| formula | space group | system | functional | remark | result |
|---|---|---|---|---|---|
| yttrium iridium oxide (Y3IrO6) | R-3 | Cr replacing Y | the study of a defect (r2SCAN, against HSE06's band edges) | - | defect formation energy at mid-gap under the most favorable growth conditions 1.43 eV |
| intermetallic Pu5Ru2Pt | I4/mcm | - | r²SCAN | - | maximum atomic magnetic moment μ_max 4.89 μ_B; magnetic polarization J 1.73 T; magnitude of the spin polarisation of the Fermi-level density of states 72 %; energy gain of the FM state over the most stable alternative spin configuration 48 meV per magnetic atom |
| (103) intermetallic La3PtSn surface | Pnma | - | r²SCAN | - | work function φ 2.5 eV |
| Bi2Sn3Se6 | R-3m | - | r2SCAN+rVV10 | - | net magnetization 0.0 μB/atom |
| Sc3IrC4 | C2/m | - | r²SCAN | - | compression modulus 202 GPa |
| (11-20) hexagonal close-packed titanium surface | - | - | r²SCAN | - | r2SCAN molecular adsorption energy of H2O -0.97 eV |
| inverse spinel Zn2SnO4 | Imma | interstitial Br | r²SCAN | may include the filling of a band, with the framework broken | binding energy for single-Br insertion -5.06 eV |
| tantalum niobium selenide (TaNb3Se2) | P4mm | - | r²SCAN | - | net magnetization 0.0 μB/atom |
| strontium beryllium nitride (SrBe2N2) | I4/mcm | (001) surface plane | r²SCAN | - | ionization energy 1.4 eV |
| lead yttrium telluride (PbY2Te4) | C2/m | - | r2SCAN+rVV10 | - | cell volume per atom 35 Å³ per atom |
| lanthanum copper silicide (LaCu3Si2) | C2/m | (101) surface plane | r²SCAN | - | work function φ 3.8 eV |
| cadmium zinc selenide (CdZn3Se4) | I-42m | (102) surface plane | r²SCAN | - | ionization energy 5.9 eV |